1. beta-Cu2HgI4 (I-42m), +1.5% uniaxial strain along [001]: GFN1-xTB (tight binding) energy relative to the unstrained cell 0.507 meV/atom, uniaxial stress, positive in tension 0.325 GPa